First-principles data

Formula  Space group  System  Functional  Remark  Result
surface reaction CO* → C* + O* over the Si-terminated (10-12) plane of NbSi2  -  -  optB88-vdW//rev-vdW-DF2  the same calculation in rev-vdW-DF2 missed its lab check  activation energy from the adsorbed reactant 1.02 eV; apparent activation barrier, referenced to the gas-phase reactant -0.35 eV
pair of neutral K and Sr atoms in vacuum  -  lowest electronic state found, head-on collision, by centre-of-mass energy  scalar-relativistic MP2  not checked against measurements  distance of closest approach at 1 eV 3.013 Å; distance of closest approach at 3 eV 2.408 Å; distance of closest approach at 10 eV 1.859 Å; distance of closest approach at 30 eV 1.471 Å; distance of closest approach at 100 eV 1.102 Å; distance of closest approach at 300 eV 0.817 Å
Si2N2O  Cmc21  C on N's site next to a vacancy of O, charge -1, atom: N with 3 Si at 1.70 to 1.75 Å, 2.8 Å from the defect  PBEsol ΔSCF on r2SCAN geometries  such values missed their lab check  N 1s BE shift vs. pristine crystal -0.93 eV
reduced-density amorphous InGaZnO4 (ρ = 5.24 g cm⁻³)  -  O atom (bonded to 2 In and 1 Ga; 3.76 Å from the defect) at an O vacancy holding one H (charge -1; as H on metal; the missing O was bonded to 2 In and 1 Zn; nearest metals In at 1.6 Å, In at 1.8 Å, Zn at 2.2 Å, Zn at 2.6 Å and In at 3.4 Å)  LAK on r2SCAN geometries  such values missed their lab check; a learned potential made the glass; metals trap two of the electrons, and in HSE06 such forms are almost never as stable as charge +1  oxygen-17 quadrupolar coupling C_Q 6.16 MHz
bare Cu(111)  -  reaction Ru(dmbd)(CO)3 → Ru(dmbd)(CO)2* + CO* (Ru(dmbd)(CO)3 = tricarbonyl(2,3-dimethylbutadiene)ruthenium) at a full inhibitor layer of pyridine (bound by pyridine → C5H4N* + ½ H2; 4.7 per nm²), less one molecule per cell,, 1.48 nm² cell  r2SCAN+rVV10  an unconfirmed saddle  reacting Ru-C distance at the transition state 2.59 Å; reacting C-Cu distance at the transition state 3.57 Å
otherwise hydrogen-covered InN(0001) surface  -  reaction GaH(g) + NH2* → NH(GaH2)* (insertion in a surface bond) at a surface In atom, H on three top atoms in four, a neighbouring In bears H, 1.30 nm² cell  r2SCAN+rVV10  the surface rearranged as it relaxed  q_Bader of the reacting N atom at the TS -1.34 e; q_Bader of the reacting H atom at the TS -0.12 e; q_Bader of the reacting Ga atom at the TS 1.25 e
dissociation of SiHCH3* into SiCH3* and H* on the Si-terminated TiSi(210) surface (lattice parameters b < c < a)  -  -  harmonic transition-state theory on RPBE//rev-vdW-DF2  -  log10 kf(200 °C) in s⁻¹ 6.5; log10 kf(300 °C) in s⁻¹ 7.6; log10 kf(400 °C) in s⁻¹ 8.4; log10 of the backward rate constant in site⁻¹ s⁻¹ at 300 °C and unit coverages 13.1
NH2/NH-terminated β-Si3N4(0001) (6.0 NH2 nm⁻², 6.0 NH nm⁻²)  -  band of the antisymmetric N-H stretch of hydrogen-bonded NH2 bonded to Si (one mode per cell) at the reacting site after the step Mo(CO)6 → Mo(CO)5* + CO, 1.5 nm² cell  r2SCAN+rVV10  not checked against measurements; the product may have lower forms  IR intensity per cell from the dynamic dipole normal to the surface 24 km/mol
amorphous ternary oxide containing indium and zinc in a mole ratio of 2 to 1  -  O atom (neighbours In at 2.09 Å (which has 5 O), In at 2.16 Å (4 O), In at 2.19 Å (5 O), In at 2.24 Å (6 O); 3.03 Å from the defect) at an O vacancy (charge +1; the missing O was bonded to 1 In and 2 Zn; nearest metals Zn at 1.8 Å, In at 2.1 Å, Zn at 2.5 Å, In at 3.5 Å and In at 3.5 Å)  LAK on r2SCAN geometries  a learned potential made the glass; this form is never the stable one in HSE06  local s spin magnetization inside the PAW sphere 0.005 electrons; spin-up minus spin-down p occupancy of the atom's PAW sphere 0.085 electrons
the aqueous cleavage of the P-O bond of PO(OH)2-OPO(OH)2 (a cluster model of phosphosilicate glass) by HF  -  3 further explicit waters, etchant at 1 mol/L, associative path  ωB97M-V/SMD//B3LYP-D4  this method missed its lab check  free energy of the pre-reaction complex with respect to the isolated reactants at 25 °C -19.3 kJ/mol; relative Gibbs energy of TS1 (P-F bond forming and H transfer, 25 °C, separated reactants taken as zero) 60.4 kJ/mol; free energy of intermediate 1 (adduct) at 25 °C with respect to the separated reactants 34.6 kJ/mol; Gibbs free energy of the second intermediate (adduct) relative to the separated reactants at 25 °C 10.3 kJ/mol; TS3 free energy vs. free reactants (H transfer with P-O bond rupture, 25 °C) 14.2 kJ/mol; Gibbs energy ΔG of the post-reactive complex relative to the reactants at infinite separation (25 °C) -46.9 kJ/mol
gas-phase ion-pair formation e⁻ + InH(NEtMe) → InH⁻ + NEtMe⁺ (rearranged) + e⁻  -  -  B2GP-PLYP-D3(BJ)//ωB97X-D3(BJ)  not checked against measurements  0 K thermochemical threshold energy 6.05 eV
reaction CH3C(C)CH3* + O* → CH3C(C)CH2* + OH* on the W(110) surface  -  -  harmonic transition-state theory on RPBE//rev-vdW-DF2  -  log10 of the site-normalized forward rate constant in s⁻¹ at unit coverages, 200 °C 0.5; log10 of the site-normalized forward rate constant in s⁻¹ at unit coverages, 300 °C 2.7; log10 of the site-normalized forward rate constant in s⁻¹ at unit coverages, 400 °C 4.3; log10 of the backward rate constant in site⁻¹ s⁻¹ at 300 °C and unit coverages 9.9
TiN(111), with a full layer of O in the places of the next N, and H on one O in three  -  reaction O-H* + MoCp2H2 → O-MoH(C5H5)2* + H2 (MoCp2H2 = bis(cyclopentadienyl)dihydridomolybdenum), 0.93 nm² cell  r2SCAN+rVV10  not checked against measurements  ΔE_rxn (separated reactants → separated products) 0.71 eV
free-standing (100) slab of antipolar orthorhombic (Pbca) ZrO2 with 5 cation layers  -  indexed on a 10.1 × 5.3 × 5.1 Å cell, bare  r2SCAN+rVV10  not checked against measurements; it may have no barrier to the lower form; only metastable  layer-averaged bond length for cation layer 1 (layer 1 at the face with the higher vacuum level) 2.087 Å; layer-averaged bond length for cation layer 2 (layer 1 at the face with the higher vacuum level) 2.145 Å; layer-averaged bond length for cation layer 3 (layer 1 at the face with the higher vacuum level) 2.134 Å; layer-averaged bond length for cation layer 4 (layer 1 at the face with the higher vacuum level) 2.142 Å; layer-averaged bond length for cation layer 5 (layer 1 at the face with the higher vacuum level) 2.077 Å
3C-carborundum  #216  Ta_{Si}  HSE06  a further charge may be stable  q_max (stable charge states) 1 e; minimum stable charge q_min 0.00 e
Si–N bond cleavage by F⁻ in the silicon nitride cluster model Si(NH2)3-NHSi(NH2)3 in aqueous solution  -  3 further explicit waters, etchant at 1 mol/L, associative path  ωB97M-V/SMD//B3LYP-D4  this method missed its lab check  ΔEel(separated reactants → product complex) -23.8 kJ/mol
hydrogenated amorphous silicon carbonitride (SiCN:H) with 21% H (modelled as Si46N32C26H28)  -  one NO molecule, at one cell's bottleneck, in a ring of 9 Si, 4 C and 5 N atoms, centred 1.43 Å from the nearest atom of the undisturbed glass, closest contact N to H 1.84 Å  r2SCAN+rVV10  not checked against measurements; the glass is a bond-switching model; the search can miss sites where the gas takes an electron or reacts; for the intact gas, which may also react with the glass  overall permeation barrier along the optimal minimum-energy path (MEP) through the glass, referenced to the isolated gas species 1.82 eV; diffusion energy barrier ΔE_diff (top of the easiest pathway through the glass, with the lowest-energy site as zero) 1.98 eV; zero-point energy (ZPE) correction to the energy barrier for permeation 0.06 eV
zinc-blende aluminium arsenide  #216  Ti_{Al}  r2SCAN  the spin is unsure  unpaired-electron count n_unp at a net charge of +1 0.0; unpaired-electron count n_unp at a net charge of 0 1; unpaired-electron count n_unp at a net charge of -1 2; Ti site-projected magnetic moment inside the PAW augmentation sphere, defect charge 0 0.90 μB; Ti site-projected magnetic moment inside the PAW augmentation sphere, defect charge -1 1.48 μB
the reaction NH3* → NH2* + H* on Ir(111)  -  -  RPBE//rev-vdW-DF2  -  activation energy from the adsorbed reactant 1.38 eV; apparent activation barrier, referenced to the gas-phase reactant 0.64 eV
chd (1,3-cyclohexadiene) adsorbed on Ru(10-15)  -  1.35 nm² cell, chd: 1,3-cyclohexadiene  r2SCAN+rVV10//rev-vdW-DF2  not checked against measurements  average adsorption energy per adsorbate at a coverage of 0.7 nm⁻² (negative if bound) -3.44 eV; average adsorption energy per adsorbate at a coverage of 1.5 nm⁻² (negative if bound) -3.21 eV; average adsorption energy per adsorbate at a coverage of 3.0 nm⁻² (negative if bound) -2.83 eV
hydroxylated α-quartz SiO2(0001) (9.7 geminal OH/nm²)  -  C atom (in C12H33HfN4; bonded to 3 H and N; 1.6 Å above the adsorbate-free surface's top heavy atom; one of 2 alike) of reacted Hf(NEtMe)4 (turned into C12H33HfN4 (with H from the slab, on O)), coverage 0.70 per nm²  r2SCAN ΔSCF on r2SCAN+rVV10 geometries  its lab check passed, but had no case like this; other products may be lower  EB(C 1s) (adsorbate-free surface E_vac = 0, calibrated to one experimental line) 290.15 eV
Hf0.75Zr0.25O2 (polar orthorhombic Pca2₁) doped with La on 6.25% of the cation sublattice and charge-balanced by vacancies on 1.56% of O sites  -  stress-free, one quasi-random Hf23Zr7La2O63 cell, single domain, axis 1 the long one and 3 along the polarization as counted from fluorite  HSE06  not checked against measurements  stiffness coefficient C11 335 GPa; stiffness coefficient C22 379 GPa; stiffness coefficient C33 381 GPa; stiffness coefficient C23 125 GPa; stiffness coefficient C13 100 GPa; stiffness coefficient C12 129 GPa
diamond-cubic germanium  -  H_{i}-O_{i} complex, at the measured lattice, charge +1, atom: Ge with 1 O at 1.91 Å and 3 Ge at 2.42 to 2.44 Å, 1.9 Å from the defect  HSE06 ΔSCF on r2SCAN geometries  such values missed their lab check; one k-point can split like atoms by about 0.3 eV; it made Ge-O's shifts about four times too small  Ge 2p BE shift vs. pristine crystal 0.87 eV
interstitial fluorine in amorphous indium zinc oxide (In:Zn = 1:1)  -  Fermi level at the conduction band minimum, against ½F2  HSE06 (relaxed in HSE06)  a learned potential made the glass; not checked against measurements  formation energy standard deviation among defect sites, charge -1 0.29 eV
diamond cubic Si  Fd-3m  interstitial Fe next to interstitial H, net spin 2 μB at charge +1 and 3 μB at charge 0, in a metastable form at charge 0  HISS  one vibration describes it poorly; such barriers missed their lab check, and real ones can be far lower  Marcus barrier for electron capture in charge state +1 0.01 eV
gaseous Ag(iPrCp)  -  -  ωB97M-V//PBE0-D3(BJ)  -  ground-state 2S+1 1
unsupported (001) nanosheet comprising 6 cationic layers of t-HfO2 (P42/nmc)  -  indexed on a 3.6 × 3.6 × 5.2 Å cell, with 2 HF taken up on each face per 25 Å² cell  PBEsol on r2SCAN+rVV10 geometries  not checked against measurements; it may have no barrier to the lower form; only metastable  surface energy (mean of both faces, relative to the crystal and free HF at 0 K) -0.54 J m⁻²; energy measured from the monoclinic (P21/c) bulk and a reservoir of free HF at 0 K -8.6 meV per cation; integral adsorption energy per HF, starting from the uncovered film (negative for exothermic uptake) -1.576 eV
borophosphosilicate glass with three B and two P to 14 Si (modelled as Si28B6P4O75)  -  one Ne atom, at one cell's bottleneck, in a ring of 5 Si, 1 B, 1 P and 7 O atoms, centred 2.25 Å from the nearest atom of the undisturbed glass, closest contact Ne to B 2.47 Å  r2SCAN+rVV10  not checked against measurements; the glass is a bond-switching model  overall permeation barrier along the optimal minimum-energy path (MEP) through the glass, referenced to the isolated gas species 0.18 eV; diffusion energy barrier ΔE_diff (top of the easiest pathway through the glass, with the lowest-energy site as zero) 0.34 eV; zero-point energy (ZPE) correction to the energy barrier for permeation 0.02 eV
amorphous phase of In-Ga-Zn-O with 4:1:1 cation stoichiometry  -  O atom (bonded to 2 In and 1 Zn at 1.92 to 2.06 Å), defect-free, quenched sample 2  r2SCAN with semicore states  such values missed their lab check; a learned potential made the glass  oxygen-17 quadrupolar coupling C_Q 4.58 MHz
gaseous Ni(EtCp)  -  name: (ethylcyclopentadienyl)nickel  B2GP-PLYP-D3(BJ)//ωB97X-D3(BJ)  -  vertical ionization potential 7.13 eV
elementary step RuO(OH)* → RuO2* + H* on the Ru/Si-terminated (110) surface of RuSi in the CsCl structure type  -  -  rev-vdW-DF2  this method puts whole depositions too far uphill; the surface itself rearranges  reaction energy for separately adsorbed reactants and products -0.32 eV
gaseous Ni(C7H14NS2)2 (C7H14NS2 has SMILES CCCN(CCC)C(=S)[S-])  -  from the crystal with space group P-1, 2 formula units per primitive cell, an ordered model of a disordered crystal  r2SCAN on an unrelaxed geometry taken from a crystal  -  energy of the S = 1 state relative to the S = 0 state 98 kJ/mol